We ran PBE+D3(BJ) on an I-on-Se substitution (next to 1 Pt and 2 Sn) in PtSn₃S₆Se₂ (P1) (site fraction 1/4) and found that its a-axis lattice constant is 3.703 Å, its unit-cell parameter b is 6.394 Å, its c-axis lattice parameter is 12.04 Å, its average distance from the dopant site to its 3 nearest neighbors is 2.949 Å and its lattice volume change on a per-atom basis is 3.152 %.